Q: What does r2SCAN+rVV10 give for the reaction In-O + H2S → In-SH + H-O of one molecule with one In-O bond in a-In<sub>2</sub>O<sub>3</sub> (at one 2.14 Å bond picked as typical, with the attacked In bonded to 6 O, and the leaving O to 3 In at angles of 100° and 118° to the bond) (remark: this method missed its lab check on reaction energies; a learned potential made the glass; other bonds change too; the search is unsure in glasses with a metal; the molecule falls apart with no barrier; the attacked bond doesn't fully break)?
A: The reaction free energy (25 °C, 1 bar of each gas) is 3.17 eV, the reaction free energy (400 °C, 1 bar of each gas) is 3.86 eV and the reaction free energy (900 °C, 1 bar of each gas) is 4.73 eV.

Task: estimate the rev-vdW-DF2 result for RhCl(PF3)2* → RhCl(PF3)* + PF3* on Rh(111) precovered with 15.9 Zn atoms/nm² (lateral cell area: 1.57 nm²) (remark: this method missed its lab check on clean surfaces' barriers; it may split as it lands; no saddle was found on the path).
Answer: E<sub>a</sub> along the proposed path (from the adsorbed reactant) 1.28 eV

Task: estimate the transition-state theory on ωB97M-V//r2SCAN+rVV10 result for the ligand transfer F* + Sn(acac)2 → acac* + SnF(acac), which hands acac to a top Hf atom (originally bonded to 6 F) on amorphous HfOF<sub>2</sub> (1.39 nm² cell) (remark: r2SCAN+rVV10 missed its lab check on barriers; a lower path may exist; one site of one small amorphous model; the products lie above the transition state).
Answer: log10(k/s⁻¹) from the adsorbed state at 150 °C 10.3, log10(k/s⁻¹) from the adsorbed state at 250 °C 10.7 and log10(k/s⁻¹) from the adsorbed state at 350 °C 11.0

Task: estimate the r2SCAN+rVV10//rev-vdW-DF2 result for the Ru(acac)3 adsorbate on the (0001) face of Ru bearing an adlayer of 15.7 zinc atoms per square nanometer (1.59 nm² cell, acac: acetylacetonate) (remark: the same calculation in rev-vdW-DF2 missed its lab check on clean surfaces).
Answer: binding energy to the surface (negative if bound) -0.74 eV

Task: estimate the PBEsol ΔSCF on r2SCAN+rVV10 geometries result for a C atom (in C8H17N2Ni; bonded to 3 H and C; 3.1 Å above the adsorbate-free surface's top heavy atom; one of 4 alike) of the adsorbed product of the step O-H* + Ni(iPr-amd)2 → O-Ni(iPr-amd)* + HiPr-amd (iPr-amd = N,N'-diisopropylacetamidinato) on α-cristobalite SiO2(101) with 4.9 single silanols per nm² (coverage 0.61 per nm²) (remark: not checked against measurements; the product may have lower forms).
Answer: C 1s XPS peak shift in binding energy, referenced to C with 4 bonded H neighbours in CH<sub>4</sub> vapour -0.13 eV

Q: What does r2SCAN+rVV10 give for orthorhombic antipolar ZrO<sub>2</sub> (space group No. 61, Pbca) containing lanthanum on 6.25% and tantalum on 6.25% of its cation sites (clamped to the polar phase's (001) plane at 0% biaxial strain, in its own lowest orientation, one quasi-random Zr28La2Ta2O64 cell)?
A: The cell volume per cation is 34.16 Å^3 and the (σ<sub>xx</sub> + σ<sub>yy</sub>)/2 with z along the plane normal, tensile positive is -0.1 GPa.

Task: estimate the DD-r2SCAN result for the S<sub>O</sub>–N<sub>O</sub> center in monoclinic Ga<sub>2</sub>O<sub>3</sub> (in its lowest form at each charge) (remark: not checked against measurements).
Answer: lowest eigenvalue of the elastic dipole tensor in charge state +1, with the Fermi level at the VBM (positive for lattice expansion) 6.2 eV, second-largest principal value of the elastic dipole tensor P<sub>ij</sub> at q = +1 with the Fermi level at the valence band edge (positive sign for expansion) 18.4 eV and largest principal value of the elastic dipole tensor in charge state +1 with the Fermi level at the VBM (positive for lattice expansion) 18.9 eV

Task: estimate the ωB97M-V/C-PCM//B3LYP-D4 result for aqueous-phase scission of the titanium–oxygen bond in Ti(OH)<sub>3</sub>-OTi(OH)<sub>3</sub> (a molecular model for TiO<sub>2</sub>) by the HF<sub>2</sub>⁻ ion (no further explicit waters, etchant at 1 mol/L, a path on which the metal first binds the new group) (remark: this method missed its lab check; the change with temperature is unreliable; the metal has fewer neighbors than in many solids, so may react far more easily than its film; the metal may hold too few waters; with so few waters the barrier may be far off; ωB97M-V's barriers on metals are below measured ones; forms with a further bridge, which can be much lower, were left out).
Answer: log10 k (Eyring, per bond, k in s⁻¹, 80 °C, 1 M etchant) 5.0